Simulation summary

transition-state theory on rev-vdW-DF2//r2SCAN+rVV10 (no better than guessing on published processes) run on Ru(0001) (clean) vs. a-Ta2O5 (4.7 OH nm⁻²), initial uptake of bis(ethylcyclopentadienyl)ruthenium after the inhibitor butylphosphonic acid (100 Pa; a full layer wherever it stays), precursor partial pressure 10 Pa (remark: this method missed its lab check on sticking probabilities; first steps on ideal surfaces, not a film's selectivity; one patch of a glass that a learned potential made; the slab has a lower form; this approach missed its lab check on selectivity; uptake on Ru(0001) may be too low; uptake on Ta2O5 may be too low) finished: orders of magnitude by which uptake on Ru(0001) is faster than on Ta2O5 at 150 °C = -14.0, orders of magnitude by which uptake on Ru(0001) is faster than on Ta2O5 at 250 °C = -11.2